{"formula": "BaSrSeSO8", "sg": "P3m1", "case": "+0.5% biaxial strain in the (10-10) plane", "xc": "HSE06", "calculated smallest direct gap [eV]": 6.189}
{"formula": "ordered Si0.1Ge0.9", "sg": "#8", "xc": "LDA", "remark": "doubtful: it includes the strain energy of another functional's geometry", "energy of formation [eV per atom]": 0.01}
{"formula": "VGe2", "sg": "#180", "xc": "HSE06", "remark": "without LO-TO splitting", "top optical phonon [cm⁻¹]": 297}
{"formula": "NiAs-type BaO", "sg": "P63/mmc", "xc": "HSE06", "calculated band gap [eV]": 3.81, "observed": "BaO (NaCl structure, Fm-3m): band gap = 3.98 eV (2 K, direct, at X)"}
{"formula": "TaMoSi", "sg": "#46", "xc": "PBEsol+DMFT", "largest lasting moment of a d shell in the paramagnet [μB]": 0.142, "largest instantaneous moment of a d shell [μB]": 1.749, "mass enhancement of the quasiparticles": 1.068}
{"formula": "SrCa2S3", "sg": "#164", "xc": "PBEsol", "mean electron mass [electron masses]": 0.40}
{"formula": "RbCs2As", "sg": "Fm-3m", "xc": "vdW-DF3-opt1", "remark": "without LO-TO splitting", "top optical phonon [cm⁻¹]": 89}
{"formula": "Al7P2As4Sb", "sg": "R3m", "xc": "PBEsol", "remark": "doubtful: the gap is so narrow that the bands may be inverted", "mean electron mass [electron masses]": 0.32}
{"formula": "SrLuAgS3", "sg": "#63", "xc": "r2SCAN", "mean electron mass [electron masses]": 0.64}
{"formula": "CaBi2", "sg": "#11", "case": "on the lattice of CaSb2", "xc": "MACE-MPA-0 (machine-learned potential)", "remark": "without LO-TO splitting", "top optical phonon [cm⁻¹]": 183}
{"formula": "Li2TlI3", "sg": "#115", "xc": "LDA", "remark": "without LO-TO splitting", "top optical phonon [cm⁻¹]": 390}
{"formula": "ZnTiO3", "sg": "#2", "case": "+1% biaxial strain in the (001) plane", "xc": "HSE06", "calculated band gap [eV]": 4.97, "observed": "unstrained ZnTiO3 (R-3): band gap = 3.06 eV"}
{"formula": "MgCdZnO3", "sg": "#156", "case": "-1% biaxial strain in the (0001) plane", "xc": "PBEsol+U", "calculated band gap [eV]": 0.54}
{"formula": "VTa3Nb2C6", "sg": "P3m1", "xc": "MACE-MPA-0 (machine-learned potential)", "volume [Å³ per atom]": 10.9}
{"formula": "Sn3TeSe8", "sg": "R-3m", "case": "+0.75% shear strain between [11-20] and [0001]", "xc": "r²SCAN+D3(BJ)", "energy relative to the unstrained cell [meV/atom]": 0.038, "shear stress [GPa]": 0.061, "density of states within about 0.4 eV of the Fermi level [states/eV per atom]": 0.117}
{"formula": "Zr3NiO", "sg": "#63", "case": "+1.5% biaxial strain in the (010) plane", "xc": "PET-OMAD-S (machine-learned potential)", "lowest optical phonon at the zone centre (negative if imaginary) [cm⁻¹]": 96.44}
{"formula": "MgAg2GeSe4", "sg": "#82", "case": "+0.8% uniaxial strain along [100]", "xc": "HSE06", "volume [Å³ per atom]": 26.1}
{"formula": "Ba2SrLa3Ca6", "sg": "#107", "case": "+3% biaxial strain in the (110) plane, other dimensions held", "xc": "HSE06", "density of states within about 0.4 eV of the Fermi level [states/eV per atom]": 1.201, "energy relative to the unstrained cell [meV/atom]": 8.746, "mean in-plane stress, positive in tension [GPa]": 0.941}
{"formula": "Co6In2CN", "sg": "#225", "xc": "PBEsol", "density of states within about 0.4 eV of the Fermi level [states/eV per atom]": 0.859, "spin polarisation near the Fermi level [%]": -19.20, "shear modulus (Hill average) [GPa]": 104.7, "Young's modulus (Hill average) [GPa]": 272.5, "highest zone-centre vibration of the computed cell [cm⁻¹]": 683.6, "largest spin moment on one atom [μB]": 0.732}
{"formula": "SrNiZnGa", "sg": "#160", "xc": "PBEsol", "lowest optical phonon at the zone centre (negative if imaginary) [cm⁻¹]": 73.03}
{"formula": "Sn5SSe3Te", "sg": "#160", "xc": "PET-OMAD-S (machine-learned potential)", "volume [Å³ per atom]": 26.6}
{"formula": "TaW2N3", "sg": "#157", "xc": "r²SCAN+SOC", "calculated band gap [eV]": 0.00}
{"formula": "YCuOSe", "sg": "#129", "xc": "HSE06", "mean electron mass [electron masses]": 0.26}
{"formula": "Ir2NiCoAl4", "sg": "#65", "xc": "r²SCAN+rVV10", "volume [Å³ per atom]": 12.4}
{"formula": "SrAs2Se3S", "sg": "#1", "xc": "MS-PBEl", "mean electron mass [electron masses]": 0.33}
{"formula": "HfNi2Cu", "sg": "#139", "xc": "PBEsol", "elastic Debye temperature [K]": 365.0}
{"formula": "Zn5Cu4", "sg": "#139", "case": "at 12 GPa", "xc": "r2SCAN", "density of states within about 0.2 eV of the Fermi level [states/eV per atom]": 0.197}
{"formula": "YHfNi4Ga2", "sg": "#187", "xc": "r2SCAN", "resistivity from phonons at 300 K (in the basal plane) [μΩ cm]": 18.12, "resistivity from phonons at 300 K (along c) [μΩ cm]": 55.69, "electron-phonon coupling constant λ": 0.398, "electrons' mean free path at 300 K [nm]": 5.449}
{"formula": "MgCd2HgS4", "sg": "#121", "xc": "mBEEF", "hole mass (harmonic mean over directions) [m_e]": 0.594}
{"formula": "CsPbBr3", "sg": "#167", "case": "+1.5% biaxial strain in the (0001) plane", "xc": "HSE06", "calculated band gap [eV]": 2.62}
{"formula": "Hf2PbGeO8", "sg": "Cmm2", "xc": "TASK", "mean electron mass [electron masses]": 0.46}
{"formula": "cubic SrCl2", "case": "-2.4% uniaxial strain along [110], other dimensions held", "xc": "GW (G0W0@r²SCAN)", "calculated smallest direct gap [eV]": 8.243, "observed": "unstrained SrCl2 (Fm-3m): band gap = 7.5 eV"}